First-principles data

gaseous Ni(CO)3(N2) (name: tricarbonyl(dinitrogen)nickel) was studied in ωB97M-V//ωB97X-D3(BJ) (remark: not checked against measurements; far from the other functionals; the double hybrid and the other functionals disagree), where its AIE equals 7.39 eV.
Silicon-site cadmium (Cd_Si) in alpha-quartz SiO2 (net spin 1 μB at charge -1 and 0 μB at charge -2) was studied in HISS + one-dimensional multiphonon theory with HSE06 coupling (remark: the carrier changes its orbital on the way; from an extrapolated curve; other routes probably dominate; such values missed their lab check badly, and real capture can be far faster), where its hole capture cross section by direct multiphonon emission at 300 K for the defect in charge state -2 equals 1.1e-22 cm².
Within ωB97X-D3(BJ), the gas-phase reaction WF6 + HOSiH2OSiH2OH → W(OSiH2OSiH2OH)F5 + HF (second reactant: a molecular model of a pair of neighbouring silanols; surface modeled: silica) is found to have a length of the newly formed W–O bond in the first product of 1.82 Å, a W–O Mayer bond order in the first product (new bond) of 1.29, a length of the newly formed H–O bond in the first product of 0.97 Å, a H–O Mayer bond order in the first product (new bond) of 0.93, a first product's Hirshfeld charge on tungsten of 0.97 e and a new H–F bond length in the second product of 0.93 Å.
Within HSE06 + Boltzmann transport with a constant mean free path, L12 Ni3Ge (Pm-3m, No. 221) (r2SCAN structure) (remark: not checked against measurements) is found to have a transverse orbital magnetoresistance Δρ/ρ at Bλ = 100 T nm (averaged over three axes) of 1.1 %, a transverse orbital magnetoresistance Δρ/ρ at Bλ = 1000 T nm (averaged over three axes) of 41 %, a longitudinal orbital magnetoresistance Δρ/ρ at Bℓ = 100 T nm, averaged over three axes of 0.25 % and a longitudinal orbital magnetoresistance Δρ/ρ at Bℓ = 1000 T nm, averaged over three axes of 3.8 %.
the gas-phase reaction CH2CHCCH → CHCHCCH + H was studied in RPBE//PBE0-D3(BJ) (remark: not checked against measurements), where its molar reaction enthalpy at 298 K equals 445.8 kJ/mol.
A Zn atom (bonded to 4 O; 2.98 Å from the defect) at interstitial H (charge -1; as a hydroxyl; nearest metals Ga at 2.5 Å, Ga at 2.5 Å, Zn at 2.6 Å, Zn at 3.0 Å and In at 3.3 Å) in amorphous InGaZnO4 was studied in HSE06 on r2SCAN geometries (remark: such values missed their lab check; a learned potential made the glass; it may ionize in a larger cell; metals trap two of the electrons, and in HSE06 such forms are almost never as stable as charge +1; includes a lasting rearrangement of the glass), where its ⁶⁷Zn quadrupolar coupling constant C_Q equals 16.8 MHz.
wurtzite Ga0.75Sc0.25N with Al on 16.7% of the cation sites (stress-free, one quasi-random Ga28Sc12Al8N48 cell) was studied in r2SCAN+rVV10, where its effective coordination number of gallium equals 4.0, its mean bond length around Ga equals 1.955 Å, its effective coordination number of aluminum equals 4.0, its mean bond length around Al equals 1.905 Å, its effective coordination number of scandium equals 4.0 and its mean bond length around Sc equals 2.074 Å.
Within r2SCAN+rVV10, wz-Al0.75Sc0.25N with Hf and compensating vacancies on 12.5% and 4.17% of the cation lattice sites, respectively (stress-free, one quasi-random Al28Sc12Hf6N48 cell, single domain) is found to have a clamped-ion piezoelectric constant e33 of -0.33 C/m2, an ionic contribution to the piezoelectric coefficient e33 of 3.42 C/m2 and a clamped-ion elastic modulus C33 of 366 GPa.
Within PBE0-D3(BJ)//ωB97X-D3(BJ), MoOCl3 + CH3OH → Mo(CH3O)(OH)Cl3 (addition, gas phase) (remark: not checked against measurements) is found to have a ΔH of reaction at 298 K of -34.9 kJ/mol.
Within ωB97M-V//r2SCAN+rVV10, the reaction AlH2* + F* → Al vacancy + AlH2F(g) at a top Al atom (originally bonded to 2 O and 2 F) on am-Al2O3 with 7.2 F per nm² of surface (1.11 nm² cell) (remark: not checked against measurements; a state may be metastable; one patch of a glass that a learned potential made; the surface is metastable, as it has a lower form) is found to have a desorption energy (E_des) of the etch product of 2.59 eV.
the gas-phase reaction MoHBr3 → MoBr2 + HBr was studied in r2SCAN-D4//ωB97M-V (remark: not checked against measurements; the products need a change of spin), where its enthalpy of activation at 298 K (one step) equals 272.1 kJ/mol.
Within PBE0-D3(BJ)//ωB97X-D3(BJ), the electron-induced dipolar dissociation of gaseous BH2 into H⁻ and BH⁺ (remark: not checked against measurements) is found to have a reaction threshold energy from thermochemistry at 0 K of 12.67 eV.
the gas-phase ligand exchange SiH3N(CH3)2 + Al(CH3)3 → SiH2(CH3)(N(CH3)2) + AlH(CH3)2 was studied in PW6B95-D3(BJ)//ωB97X-D3(BJ) (remark: not checked against measurements), where its ΔH of reaction at 298 K equals -2.3 kJ/mol.
Intact adsorbed HfBr4 on amorphous Si3N4 with 4.3 NH2 and 4.3 NH per nm² (coverage 0.86 per nm²) was studied in r2SCAN on r2SCAN+rVV10 geometries (remark: one small patch, and a learned potential made the glass; the surface is metastable, as it has a lower form; at best metastable, as a reacted form is lower), where its adsorption-induced vacuum level shift ΔE_vac (relative to the surface without adsorbate) equals 1.80 eV.
Within r2SCAN, tetragonal WSi2 (I4/mmm, No. 139) (remark: not checked against measurements) is found to have an a-axis Drude plasma energy squared of 6.86 eV² and a cc component of the squared intraband plasma frequency, (ħω_p,cc)² of 8.59 eV².
Within a collision-limit estimate on r2SCAN-D4//PBE0-D3(BJ), the gas-phase reaction SiH3(NEtMe) → SiH3 + NEtMe (remark: not checked against measurements) is found to have an upper limit of log10 k∞ (k∞ in s⁻¹) at 200 °C of -18.2, an upper limit of log10 k∞ (k∞ in s⁻¹) at 300 °C of -11.7 and an upper limit of log10 k∞ (k∞ in s⁻¹) at 400 °C of -7.2.
A strontium–hydrogen defect pair (Sr_Hf–H_i) in monoclinic HfO2 (charge -1, C1 symmetry, local vibrational mode: the highest of 2, mainly a stretch of O-H) was studied in r2SCAN, where its ν_harm equals 3610 cm-1, its wavenumber ν̃ in the harmonic approximation for ²H on the defect's H site equals 2624 cm-1 and its harmonic frequency ω with an O atom 0.97 Å away from the defect's H labeled as ¹⁸O instead of ¹⁶O equals 3599 cm-1.
the gas-phase reaction SnH3(NiPr2) → SnH2 + HNiPr2 was studied in transition-state theory on r2SCAN-D4//PBE0-D3(BJ) (remark: not checked against measurements), where its log10(k∞/s⁻¹) at 200 °C equals -4.5, its log10(k∞/s⁻¹) at 300 °C equals -1.4 and its log10(k∞/s⁻¹) at 400 °C equals 0.8.
perovskite SrTiO3 with 1 Y substituting for Ti and 1 H interstitial per 8 formula units (lowest arrangement found, stress-free, space group P1, pseudocubic axes a ≤ b ≤ c) was studied in PBEsol (remark: not checked against measurements), where its lattice constant a equals 3.890 Å, its unit-cell edge length b equals 3.927 Å, its cell length c equals 4.048 Å, its formula-unit volume equals 61.84 Å3, its mean bridging-anion bond angle between neighbouring octahedra equals 163.5 degrees and its largest absolute difference between a cell angle and 90° equals 0.2 degrees.
Within B2GP-PLYP-D3(BJ)//ωB97X-D3(BJ), the electron-induced dipolar dissociation of gaseous WClBr into Cl⁻ and WBr⁺ (remark: not checked against measurements; a ground state's spin is unsure) is found to have a reaction threshold energy from thermochemistry at 0 K of 8.79 eV.
Within PBE0-D3(BJ)//ωB97X-D3(BJ), the gas-phase dissociative electron attachment e⁻ + InMe(acac) → InMe⁻ + acac (acac: acetylacetonato) (remark: not checked against measurements) is found to have a reaction threshold energy from thermochemistry at 0 K of 2.16 eV.
O vacancy near the amorphous Al2O3/amorphous InGa3Zn2O8 interface (2.4 Å into the amorphous InGa3Zn2O8 from interface 1, at a site bonded to 2 Ga + 2 Zn) was studied in HISS (remark: one site in one model; includes a wider rearrangement of the stack; not converged with the cell's size; a lower structure may be missing; the same calculation in HSE06 missed its lab check), where its effective Hubbard correlation energy U of the defect at charge +1 equals -0.15 eV.
HfI4 adsorbed on TiN(111), with a full layer of O in the places of the next N (coverage 1.08 per nm², intact) was studied in r2SCAN+rVV10 (remark: an idealized termination; at best metastable, as a reacted form is lower in r2SCAN+rVV10; a bond of the surface opens), where its adsorbate net charge from Bader analysis equals 0.18 e and its change in work function on adsorption (ΔΦ) equals -0.44 eV.
Within r2SCAN+rVV10, P42/nmc-phase Hf0.5Zr0.5O2 whose cation sites are 3.12% Ba and whose O sites are 1.56% vacant, the vacancies compensating the dopant (stress-free, one quasi-random Zr16Hf15BaO63 cell) (remark: the tetragonal cell is distorted, and is tetragonal only on average) is found to have an average Born effective charge of Ba of 2.80 e, an average Born effective charge of Hf of 5.25 e, an average Born effective charge of Zr of 5.39 e and an average Born effective charge of O of -2.66 e.